Calculations on Fe2CoGa (Fm-3m) with PBEsol yield an electronic DOS in a window of about ±0.2 eV centered on the Fermi energy of 1.158 states/eV per atom, a Fermi velocity averaged over the Fermi surface of 2.516 10⁵ m/s, an electron spin polarization in an energy window around EF of -56.70 % and a largest atomic spin magnetic moment of 1.985 μ_B.
Calculations on CsTlFBr (P4mm) with r2SCAN (remark: doubtful: it includes the strain energy of another functional's geometry) yield a ΔHf of -1.9 eV/atom.